DFT results

an O vacancy near the interface of amorphous La2O3 on amorphous HfO2, 0.4 Å into the amorphous La2O3 from interface 2, at a site bonded to 1 Hf + 3 La by HISS (remark: one site in one model; shallow levels aren't counted; the defect moves or rebonds away from this site; a lower structure may be missing) → energetically favored charge state with the Fermi level at the top of the valence band of amorphous La2O3 2 e, stable defect charge for the Fermi level at the bottom of the conduction band of amorphous La2O3 0.00 e